{"formula": "CN3Ti4", "sg": "#12", "xc": "r2SCAN", "lattice constant a [Å]": 10.01, "lattice constant b [Å]": 3.012, "lattice constant c [Å]": 5.218, "density [g/cm³]": 5.266, "mean distance to the nearest neighbour [Å]": 2.119, "β of the conventional cell [°]": 100.0}
{"formula": "GeHfNiSi", "sg": "#31", "case": "-1.2% biaxial strain in the (010) plane", "xc": "PBEsol", "lattice constant a [Å]": 3.832, "lattice constant b [Å]": 5.781, "lattice constant c [Å]": 5.226, "density [g/cm³]": 9.693, "mean distance to the nearest neighbour [Å]": 2.421, "shortest distance from Ni to its first shell of neighbours [Å]": 2.316}
{"formula": "GaAlNAs", "sg": "P3m1", "xc": "PBE", "lattice constant a [Å]": 3.609, "lattice constant c [Å]": 18.01, "density [g/cm³]": 4.553, "mean distance to the nearest neighbour [Å]": 2.102, "shortest distance from As to its first shell of neighbours [Å]": 2.354, "longest distance from As to its first shell of neighbours [Å]": 2.517}
{"formula": "MoO6W", "sg": "#225", "case": "-0.5% uniaxial strain along [111]", "xc": "PBE", "lattice constant a [Å]": 7.637, "density [g/cm³]": 5.604, "mean distance to the nearest neighbour [Å]": 1.907, "shortest distance from Mo to its first shell of neighbours [Å]": 1.906, "longest distance from Mo to its first shell of neighbours [Å]": 1.906, "mean transverse strain [%]": 0.182}
{"formula": "Cu2O2Sr", "sg": "#141", "case": "+3% biaxial strain in the (001) plane", "measured": "unstrained Cu2O2Sr (I41/amd): a = 5.48 Å (single crystal, X-ray diffraction), density = 5.54 g/cm³ (single crystal, X-ray density, X-ray diffraction)", "xc": "PBE", "lattice constant a [Å]": 5.711, "lattice constant c [Å]": 9.683, "density [g/cm³]": 5.189, "mean distance to the nearest neighbour [Å]": 1.978, "shortest distance from Cu to its first shell of neighbours [Å]": 1.864, "longest distance from Cu to its first shell of neighbours [Å]": 1.864}
{"formula": "Ga4SSe3", "sg": "#156", "case": "+2% biaxial strain in the (0001) plane", "xc": "PBE+D3(BJ)", "lattice constant a [Å]": 3.813, "lattice constant c [Å]": 15.52, "density [g/cm³]": 4.656, "mean distance to the nearest neighbour [Å]": 2.458, "shortest distance from S to its first shell of neighbours [Å]": 2.416, "longest distance from S to its first shell of neighbours [Å]": 2.416}
{"formula": "GaIn3S4", "sg": "#97", "case": "at 0.5 GPa", "xc": "PBE", "lattice constant a [Å]": 7.711, "lattice constant c [Å]": 6.597, "density [g/cm³]": 4.592, "mean distance to the nearest neighbour [Å]": 2.704, "mean distance from the S site to its 2 nearest neighbours [Å]": 2.507}
{"formula": "Fe5Mn3", "sg": "#229", "xc": "PBEsol", "lattice constant a [Å]": 5.554, "density [g/cm³]": 8.608, "mean distance to the nearest neighbour [Å]": 2.405}